Computed values

At the DFT-HSE06 level, Cd4TeS3 in #215 (remark: doubtful: it includes the strain energy of another functional's geometry) shows an E_mix (ref. CdTe and CdS, both F-43m) of 33.45 meV per atom.
At the SCAN+rVV10 level, Cd4Te3S in #215 shows an E_mix (ref. CdTe and CdS, both F-43m) of 27.25 meV per atom.